Computed values

Q: What does r2SCAN give for tetragonal BiAgCaF6 in P4_2nm?
A: The NN Bi–F separation is 2.24 Å, the NN Ca–F separation is 2.26 Å and the NN Ag–F separation is 2.36 Å.

Task: estimate the r2SCAN+U result for orthorhombic NiEuO3 perovskite.
Answer: NN Ni–O separation 1.94 Å and NN Eu–O separation 2.32 Å

Q: What does r2SCAN give for cubic Ir4Eu3Ge4 in I-43m?
A: The NN Ir–Ge separation is 2.38 Å and the NN Eu–Ge separation is 3.14 Å.

Q: What does r2SCAN+rVV10 give for KAg2PSe3S in Cm?
A: The NN P–S separation is 2.05 Å, the NN P–Se separation is 2.22 Å, the NN Ag–S separation is 2.58 Å and the NN K–S separation is 3.25 Å.

Task: estimate the r2SCAN result for SrCoGe in Pnma.
Answer: NN Co–Ge separation 2.35 Å and NN Sr–Co separation 3.02 Å

Q: What does r2SCAN give for ScAu2In in P4/mmm?
A: The NN Sc–Au separation is 2.87 Å and the NN Au–In separation is 3.03 Å.

Task: estimate the r2SCAN result for ScHfZr2 in R3m.
Answer: NN Hf–Zr separation 3.14 Å and shortest Sc–Sc distance 3.22 Å

Task: estimate the r2SCAN result for orthorhombic MgSr2S3 in Pnma.
Answer: NN Mg–S separation 2.41 Å and NN Sr–S separation 2.96 Å

Task: estimate the r2SCAN result for CrNiRh in Imm2.
Answer: NN Cr–Ni separation 2.58 Å and NN Cr–Rh separation 2.59 Å

Q: What does r2SCAN+rVV10 give for tetragonal K4OIBr in I4mm?
A: The NN K–O separation is 2.53 Å, the NN K–I separation is 3.43 Å and the NN K–Br separation is 3.44 Å.

Q: What does r2SCAN give for orthorhombic Cr2YB6 in Immm?
A: The shortest B–B distance is 1.73 Å, the NN Cr–B separation is 2.11 Å and the NN Y–B separation is 2.79 Å.

Q: What does r2SCAN give for half-Heusler PdMgSb in F-43m?
A: The NN Mg–Pd separation is 2.73 Å and the NN Pd–Sb separation is 2.73 Å.